Simulation summary

monoclinic ZrO2 (P21/c), Si on Zr's site next to Si on Zr's site, charge +1, spin 1/2, about C1 symmetry, nucleus: O with 1 Si at 1.65 Å and 2 Zr at 2.18 to 2.72 Å, 2.13 Å from the atom with the most spin by HSE06 => N_p↑ − N_p↓ in the atom's PAW sphere 0.297 electrons
loss of NiPr2 from BH2(NiPr2) to give BH2 in the gas phase by r²SCAN-D4//ωB97X-D3(BJ) (remark: not checked against measurements) => energy required to break the bond at T = 0 K 5.23 eV
the reaction CO2* → CO* + O* on Al/Co-terminated CoAl(110) precovered with 6.6 CO per nm², 0.91 nm² cell by RPBE//rev-vdW-DF2 (remark: the layer rearranges into a higher form than its reference, and a lower one may exist; any barrier to entering the layer is left out) => energy of the activated complex relative to the reactant in the gas phase 0.73 eV
rutile GeO2, Hg incorporated on the Ge sublattice (Hg_Ge), charge 0, spin 1, about D2h symmetry, nucleus: O with 3 Ge at 1.87 to 1.89 Å, 4.37 Å from the atom with the most spin, mean of 2 alike by HSE06 => principal component of A(¹⁷O) with the smallest absolute value -3.73 MHz, principal component of A(¹⁷O) with the second-largest magnitude -3.77 MHz, oxygen-17 hyperfine interaction tensor eigenvalue farthest from zero -11.4 MHz, core correction A_1c to the ¹⁷O Fermi-contact hyperfine coupling 1.95 MHz
amorphous In-Ga-Zn oxide (In:Ga:Zn = 2:1:1), O atom (bonded to 3 In and 1 Ga; to 3 In, 1 Ga and 1 Zn without the defect; 3.21 Å from the defect) at interstitial H (charge -1; as a hydroxyl; nearest metals In at 2.4 Å, Ga at 2.5 Å, In at 2.8 Å, In at 2.8 Å and In at 3.2 Å) by r2SCAN (remark: such values missed their lab check; a learned potential made the glass; it may ionize in a larger cell; metals trap two of the electrons, and in HSE06 such forms are almost never as stable as charge +1; includes a lasting rearrangement of the glass) => ¹⁷O quadrupole coupling constant (C_Q) 2.44 MHz, electric-field-gradient (EFG) asymmetry η 0.50
Si2CN4 (Aea2), interstitial K by DD-RSH-CAM (remark: a lower state may be missing; the carriers may be the host's own; a further charge may be stable; this method missed its lab check) => sole stable charge state 1 e
silanol-terminated SiO2 (α-cristobalite, (101) face) with 4.9 single ≡Si–OH sites per nm², Sb atom (in ClSb; bonded to Cl, and to O of the surface) of the adsorbed product of the step O-SbCl2* + H → O-SbCl* + HCl (earlier: SbCl3 binds at O-H and loses Cl as HCl), coverage 0.61 per nm² by r²SCAN on r²SCAN+rVV10 geometries (remark: the product may have lower forms) => ground-state q_Bader(Sb) 1.29 e, local spin moment m_s(Sb) in the ground state 0.46 Bohr magnetons
surface reaction AlH3F* + ZrF3* → ZrHF3* + AlH2F* on Al-terminated D0_23-ZrAl3(110) by optB88-vdW//rev-vdW-DF2 (remark: the same calculation in rev-vdW-DF2 missed its lab check) => reaction barrier referenced to the separately adsorbed reactants 0.34 eV
solution-phase reaction SiF3(SiH2SiH3) + H2O2 → SiF3(OSiH2SiH3) + H2O (solvent: water), undissociated molecules at 1 mol/L in pure water, no explicit solvent by PBE0-D3(BJ)/SMD//B3LYP-D4 (remark: checked against only a few measurements) => ΔG at 25 °C -501.7 kJ/mol
amorphous mixed oxide of indium, gallium and zinc in the atomic proportions 5:1:3, Zn atom (bonded to 5 O; 3.63 Å from the defect) at an O vacancy (charge 0; the missing O was bonded to 1 In, 1 Ga and 1 Zn; nearest metals Ga at 1.4 Å, Zn at 1.6 Å, In at 2.1 Å, Zn at 3.3 Å and Zn at 3.4 Å) by r2SCAN (remark: not checked against measurements; a learned potential made the glass; with the core hole its sign may differ) => initial-state Zn 1s core-level binding energy shift relative to the Zn average in the defect-free film -0.18 eV, ΔE_B(Zn 1s, initial state) with respect to the same site in the defect-free cell 0.04 eV
NaTaO3 with the perovskite structure, (111) film at 0% biaxial strain, space group Pnma, pseudocubic axes a ≤ b ≤ c, single domain at 0 K and fixed strain by LDA (remark: the same calculation in r2SCAN+rVV10 missed its lab check; functionals give different space groups; the soft mode is very sensitive to the pseudopotentials) => average static permittivity ⟨ε_s⟩ 112, static relative permittivity along the film normal 106, ε_a(0) 104, static dielectric constant along b 104, total (ionic + electronic) dielectric constant in the c direction 128
gaseous PMe2(NHtBu), name: (tert-butylamino)dimethylphosphine by CCSD(T)//ωB97X-D3(BJ) (remark: not checked against measurements) => first vertical ionization energy 8.49 eV, adiabatic ionization potential 7.27 eV